Simulation summary

With r²SCAN, we obtain for NbRu6Al5 [Cmmm] a D(E_F) of 0.69 per eV per atom.